According to HSE06, Al on Zr's site next to Y on Zr's site in monoclinic ZrO2 (P21/c) (charge -1, spin 1/2, about C1 symmetry, nucleus: Zr with 7 O at 2.03 to 2.33 Å, 3.72 Å from the atom with the most spin) (remark: this charge is never the stable one; the isotropic part lacks core polarization) has a ⁹¹Zr anisotropic hyperfine coupling constant b (A∥ = a + 2b) of -1.20 MHz.